{"formula": "Mo vacancy near the amorphous HfO2/monolayer MoS2 interface", "case": "3.0 Å into monolayer MoS2 from interface 1, site bonded to 6 S", "xc": "HSE06+D3(BJ)", "remark": "one site in one model", "total spin magnetic moment (q = +4) [μB]": 0.00, "d_min(S–S) across the vacancy, q = +4 [Å]": 2.08}
{"formula": "Pt_Si + H near the SiO2/Si(001) interface (model 3)", "case": "3.4 Å on the silicon side of interface no. 1", "xc": "HSE06 hybrid DFT", "remark": "one site in one model; the passivant doesn't stay bonded at the defect", "total spin magnetic moment (q = 0) [μB]": 1, "Hirshfeld spin moment of the Pt atom carrying the most spin, charge state 0 [μB]": 0.20}
{"formula": "Au on Si's site near the interface of pseudomorphic Si0.75Ge0.25 on Si(001)", "case": "2.1 Å into the Si0.75Ge0.25 from interface 1, site bonded to 4 Si", "xc": "HSE06 hybrid DFT", "remark": "one site in one model", "total spin magnetic moment (q = 0) [μB]": 1, "d(Au–Si), shortest bond of the Au atom, q = 0 [Å]": 2.408, "IAO atomic charge of Au for the defect in charge state 0 [e]": 0.63, "Hirshfeld spin moment of the Au atom carrying the most spin, charge state 0 [μB]": 0.18}
{"formula": "defect complex of an oxygen vacancy and an added hydrogen atom near the a-HfO2/a-InGaZnO4 heterointerface", "case": "z = 2.0 Å into amorphous InGaZnO4, with z = 0 at interface 2", "xc": "HSE06 hybrid DFT", "remark": "one site in one model; the passivant doesn't stay bonded at the defect; its depth differs with its charge", "total spin magnetic moment (q = +3) [μB]": 0.00, "d(H–O), shortest bond of the H atom, q = +3 [Å]": 0.969, "IAO atomic charge of H for the defect in charge state +3 [e]": 0.39}